Calculated properties

DFT-r2SCAN gives the (100) face of Pa2Se3 [Pnma] a surface energy γ of 0.81 J/m^2.
DFT-r2SCAN predicts that the (111) face of iron monoboride [Cmcm] has a surface energy γ of 2.17 J/m^2.
r2SCAN+rVV10 predicts that the (100) surface of PdPS [Pbcn] has a surface energy γ of 0.24 J/m^2.
r2SCAN+rVV10 gives the (10-17) face of Fr4HgSb2 [R-3m] a surface energy γ of 0.23 J/m^2.
DFT-r2SCAN gives the (010) surface of Mn4Al11 [P-1] a surface energy γ of 1.36 J/m^2.
DFT-PBEsol predicts that the (101) face of TiCoPd2 [P4/mmm] has a surface energy γ of 2.41 J/m^2.
r2SCAN+rVV10 predicts that the (100) face of KTlBr4 [P2_12_12_1] has a surface energy γ of 0.18 J/m^2.
DFT-r2SCAN predicts that the (11-22) face of dicalcium silicide [P-62m] (remark: may be polar) has a surface energy γ of 0.83 J/m^2.
DFT-r2SCAN predicts that the (111) face of FePd6Ag [Fm-3m] has a surface energy γ of 1.42 J/m^2.
DFT-r2SCAN gives the (210) surface of Fe6SiB [P21/m] a surface energy γ of 2.23 J/m^2.
DFT-PBEsol gives the (102) face of Co2Rh [Pnma] a surface energy γ of 2.54 J/m^2.
DFT-r2SCAN gives the (010) face of FePTe [P2_1/c] (spin-paired calculation) a surface energy γ of 1.13 J/m^2.